Within harmonic transition-state theory on rev-vdW-DF2, Al(CH$_{3}$)BrCl* → Al(CH$_{3}$)Br* + Cl* over the clean Al-terminated D023-ZrAl$_{3}$(110) surface (remark: this method missed its lab check on barriers) is found to have a log10 k$_{f}$(200 °C) in s⁻¹ of 11.1, a log10 k$_{f}$(300 °C) in s⁻¹ of 11.3, a log10 k$_{f}$(400 °C) in s⁻¹ of 11.5, a log10 of the reverse rate constant in s⁻¹ at 300 °C, per site at unit coverages of 11.0 and a log₁₀ of the surface reaction probability per collision from the gas phase at 300 °C of 0.0.
$\mathrm{F_{i}}$ in tungsten disilicide [No. 139] (additional low-energy F_i geometry, neighbours Si ×1 and W ×2, nearest pristine-lattice Si site at 1.04 Å) was studied in r²SCAN (remark: rough, from a coarse k-mesh), where its defect relaxation volume equals 14.0 Å³.
the aqueous equilibrium [Ti(H$_{2}$O)$_{6}$]³⁺ + C$_{6}$H$_{5}$O$_{7}$³⁻ ⇌ [Ti(C$_{6}$H$_{6}$O$_{7}$)(OH)(H$_{2}$O)$_{2}$] + 3 H$_{2}$O (ligand, in any protonation state: citrate) was studied in PBE0-D3(BJ)/SMD//B3LYP-D4 with no outer waters (remark: the same calculation in ωB97M-V/SMD missed its lab check; the method's mean absolute error on like measurements is 10.0 log units), where its decadic logarithm of the complexation constant at 25 °C equals 35.2.
Within LAK on r2SCAN geometries, an O atom (bonded to 2 In and 2 Ga at 1.97 to 2.33 Å) in indium gallium oxide (amorphous, 3 In per 1 Ga) (no defects, quench #6) (remark: such values missed their lab check; a learned potential made the glass) is found to have a ¹⁷O C_Q of 0.96 MHz.
Within ωB97M-V/SMD//B3LYP-D4 with no outer waters, the aqueous species Mo(C$_{2}$O$_{4}$)(H$_{2}$O)$_{4}$⁺ (octahedral, quartet, ligand bound by 2 carboxyl O; ligand, in any protonation state: oxalate) is found to have a HOMO energy level (E$_{HOMO}$) of -8.863 eV, an E$_{LUMO}$ (possibly a diffuse state) of 0.429 eV, a ΔG$_{solv}$ (implicit solvent) of -522.6 kJ mol⁻¹ and a dipole moment relative to the centre of mass of 24.44 D.
The band of the antisymmetric deformation of CH3 bonded to N (2 modes per cell) at the reacting site after the step O-HfCl3* + MeNH2 → O-HfCl2(NHMe)* + HCl (earlier: HfCl4 binds at O-H and loses Cl as HCl) on low-cristobalite SiO$_{2}$(101) (single-silanol coverage: 4.9 nm⁻²) (simulation cell of 1.6 nm²) was studied in GGA-PBEsol (remark: not checked against measurements; another conformer than in r2SCAN+rVV10; the product may have lower forms), where its infrared intensity per cell for polarization perpendicular to the surface equals 7.2 km/mol.
An ordered monolayer of the carboxylic acid C9H18O2 (R-COOH → RCOO* + ½ H2, R = octyl) on unmodified palladium (111) (surface density 5.09 molecules per nm², 1 in each cell) was studied in rev-vdW-DF2 (remark: this kind of calculation missed its lab check; r2SCAN+rVV10's magnetism here may be an artefact), where its monolayer thickness (top atom of the uncoated surface to top atom of the molecules, excluding H) equals 11.7 Å.
Within ωB97M-V/SMD//B3LYP-D4 with no outer waters, aqueous [CrO2(C2O4)(H2O)] (distorted trigonal bipyramidal, singlet, ligand bound by 2 carboxyl O; ligand, in any protonation state: oxalate) is found to have an IAO partial charge of Cr of 1.48 e, an IAO charge of oxalate of -1.07 e, a mean IAO partial charge per oxo oxygen of -0.33 e, a sum of IAO atomic charges over the coordinated water molecule of 0.25 e and a q$_{IAO}$(most positive H) of 0.460 e.
Within HSE06 on r2SCAN geometries, an In atom (bonded to 5 O; 3.67 Å from the defect) at an O vacancy holding one H (charge +1; as H on metal; the missing O was bonded to 3 Ga; nearest metals Ga at 1.8 Å, Ga at 2.0 Å, Ga at 2.5 Å, Ga at 3.4 Å and In at 3.6 Å) in amorphous InGaZnO_x (In/Ga/Zn molar ratio 1/4/1) (remark: such values missed their lab check, which had only other elements; a learned potential made the glass) is found to have a ¹¹⁵In quadrupole coupling C_Q (eQV_zz/h) of -320 MHz.
Within RPBE, Cu (fcc) sigma-7 (321)[$\bar{1}$11] symmetric tilt grain boundary with Ni solute (1 solute atom per 0.96 nm²) (remark: only its sign in r2SCAN was checked against measurements) is found to have a Rice-Wang change in cleavage work per impurity atom (negative when embrittling), impurity at its minimum-energy site on either cleaved surface of -0.01 eV.
Within HSE, $\mathrm{Co_{B}}$ in c-boron nitride (charge +1, spin 1/2, about Cs symmetry, nucleus: B with 4 N at 1.55 to 1.56 Å, 2.65 Å from the atom with the most spin, mean of 2 alike) (remark: in a test radical the isotropic part was over 25% off the all-electron value) is found to have a ¹¹B Fermi contact term A$_{iso}$ of 6.61 MHz and a b(¹¹B) (A∥ = a + 2b) of 1.36 MHz.
Within r2SCAN+rVV10//rev-vdW-DF2, SiH$_{2}$Cl$_{2}$* dissociation to SiHCl$_{2}$* + H* on the Ru/Si termination of CsCl-type RuSi(110), Cl-precovered at 7.2 nm⁻² (A = 0.97 nm²) (remark: the same calculation in rev-vdW-DF2 missed its lab check on clean surfaces' barriers; the surface itself rearranges) is found to have a transition-state energy referenced to the vapor-phase reactant of -0.20 eV and a ΔΔE_TS (covered − clean, each vs. gas phase) of 1.31 eV.